Computed values

HSE06 predicts that Ge on Ga's site next to a vacancy of Ga in wurtzite GaN (P63mc) (charge +1, spin 3/2, about C1 symmetry, nucleus: Ga with 4 N at 1.93 to 1.94 Å, 1.94 Å from the atom with the most spin) (remark: the ground state is unsure; the isotropic part lacks core polarization) has a gallium-69 hyperfine parameter along the principal axis of weakest coupling of -30.7 MHz, a ⁶⁹Ga principal hyperfine coupling constant (second largest in magnitude) of -33.4 MHz and a principal value of A(⁶⁹Ga) with the greatest magnitude of -34.3 MHz.